Computed values

Compound	Space group	Case	Functional	Remark	Result
tetragonal MoFeAl(100) slab	I4mm	5.7 Å slab	PBEsol	doubtful	average nearest-neighbor distance ⟨d_NN⟩ 2.415 Å; film thickness t from the outermost nuclear positions 4.384 Å; shortest interatomic distance d_min 2.336 Å
orthorhombic diindium pentatelluride	Cmc2_1	two-dimensional crystal, 1 monolayer	PBE+D3(BJ)	-	average nearest-neighbor distance ⟨d_NN⟩ 2.827 Å; thickness between the outermost atoms 4.168 Å; a-axis lattice constant 4.313 Å; lattice parameter b 16.34 Å
orthorhombic aluminium antimonide(100) slab	Cmcm	5.5 Å slab	PBEsol	-	average nearest-neighbor distance ⟨d_NN⟩ 2.697 Å; film thickness t from the outermost nuclear positions 3.481 Å; shortest interatomic distance d_min 2.697 Å
rhombohedral Sc2InAlN4(11-20) slab	R-3m	4.7 Å slab	PBEsol	-	average nearest-neighbor distance ⟨d_NN⟩ 2.042 Å; film thickness t from the outermost nuclear positions 3.457 Å; shortest interatomic distance d_min 1.955 Å
orthorhombic Ge2N2O(010) slab	Cmc2_1	8.8 Å slab	PBE	-	average nearest-neighbor distance ⟨d_NN⟩ 1.786 Å; film thickness t from the outermost nuclear positions 7.380 Å; shortest interatomic distance d_min 1.733 Å
hexagonal indium(II) telluride	P6_3/mmc	two-dimensional crystal, 1 monolayer	PBE+D3(BJ)	-	average nearest-neighbor distance ⟨d_NN⟩ 2.825 Å; thickness between the outermost atoms 5.607 Å; a-axis lattice constant 4.312 Å
trigonal BiAlS3	P3m1	two-dimensional crystal, 1 monolayer	PBE+D3(BJ)	-	average nearest-neighbor distance ⟨d_NN⟩ 2.423 Å; thickness between the outermost atoms 6.489 Å; a-axis lattice constant 3.823 Å
rhombohedral germanium(II) telluride(11-20) slab	-	12.7 Å slab	PBE	-	average nearest-neighbor distance ⟨d_NN⟩ 2.809 Å; film thickness t from the outermost nuclear positions 10.81 Å; shortest interatomic distance d_min 2.788 Å
tetragonal strontium hafnium oxide(100) slab	I4/mcm	5.7 Å slab	PBEsol	-	average nearest-neighbor distance ⟨d_NN⟩ 2.072 Å; film thickness t from the outermost nuclear positions 4.662 Å; shortest interatomic distance d_min 1.907 Å
rhombohedral GaInAsSb(11-20) slab	R3m	6.6 Å slab	PBE	-	average nearest-neighbor distance ⟨d_NN⟩ 2.612 Å; film thickness t from the outermost nuclear positions 5.250 Å; shortest interatomic distance d_min 2.509 Å
orthorhombic AgCuAl2(100) slab	Imm2	8.7 Å slab	PBE	-	average nearest-neighbor distance ⟨d_NN⟩ 2.594 Å; film thickness t from the outermost nuclear positions 7.269 Å; shortest interatomic distance d_min 2.533 Å
1T-NbS2	P-3m1	sheet, 1 layer	PBE+D3(BJ)	-	average nearest-neighbor distance ⟨d_NN⟩ 2.474 Å; thickness between the outermost atoms 3.098 Å; a-axis lattice constant 3.341 Å